First-principles data

Within DFT (PBEsol), zincblende BP (#216) (shear strain of +1.5% between the [001] and [110] directions) is found to have a lowest ω_opt(Γ) (< 0 if imaginary) of 802.1 cm-1, an orientationally averaged electronic relative permittivity εr,∞ of 9.342, an average κL at 300 K of 497.4 W/mK, a lattice thermal conductivity (κxx + κyy + κzz)/3 at 300 K with one isotope per element of 556.9 W/mK and a static refractive index n(0) averaged over directions of 3.056. When unstrained BP (F-43m) is measured, the electronic permittivity is 7.8 (300 K). When unstrained BP (cubic, F-43m) is measured, the thermal conductivity is 500 W/(m K) (298 K). When unstrained BP (zincblende, F-43m) is measured, the refractive index is 3.1 (visible range).

orthorhombic Cd2InPN4 (#31) (using the Mg2InPN4 cell parameters) was studied in DFT (PBEsol) (remark: without LO-TO splitting), where its highest Γ-point phonon frequency equals 1014 cm-1.

Within MS-PBEl, Cd5AuAg2 (Immm) (remark: doubtful: it includes the strain energy of another functional's geometry) is found to have a formation energy referenced to the Cmmm phases of Au3Ag and Cd3Ag of -62.97 meV/atom.

Within hybrid DFT (HSE06), orthorhombic AlRhPdZn (#44) is found to have a computed band-gap energy of 0.00 eV.

Within PET-OMAD-S (machine-learned potential), rhombohedral HgBe4SSe4 (#160) is found to have a lowest ω_opt(Γ) (< 0 if imaginary) of 24.36 cm-1.

SrMgAl4 (P6/mmm) (on the lattice of SrMgGa4) was studied in DFT (r2SCAN), where its near-Fermi-level density of states (DOS, window half-width ≈ 0.2 eV) equals 0.433 states/eV per atom, its ħω_p (directional average) equals 6.293 eV, its intraband plasma energy for polarisation parallel to the basal plane equals 6.985 eV, its Drude plasma frequency for light polarized along c equals 4.609 eV, its (ρλ)_avg over directions equals 11.43 10⁻¹⁶ Ω m² and its basal-plane ρλ equals 9.698 10⁻¹⁶ Ω m².

Within WC, Sc2InAlN4 (R-3m) (remark: doubtful: it includes the strain energy of another functional's geometry) is found to have a formation enthalpy of -1.26 eV atom⁻¹.

cubic Pd7Ir (#225) was studied in MACE-MPA-0 (machine-learned potential) (remark: without LO-TO splitting), where its highest Γ-point phonon frequency equals 215 cm-1.